Calculated properties

rhombohedral Ba2BiSbO6, N_O, at the chemical potential limit most favorable to the defect / r²SCAN with HSE06 band edges / formation energy with Fermi level at valence band top (charge 0): 3.43 eV / formation energy with Fermi level at valence band top (charge -1): 4.20 eV
α-Al2O3 (R-3c), H_i–Mg_Al center / HSE06 / binding energy (positive if they attract) (Fermi level at the valence band's top): 0.59 eV / binding energy (positive if they attract) (Fermi level at mid-gap): 0.75 eV / binding energy (positive if they attract) (Fermi level at the conduction band's bottom): -0.33 eV / binding energy (positive if they attract) (between neutral defects): 6.12 eV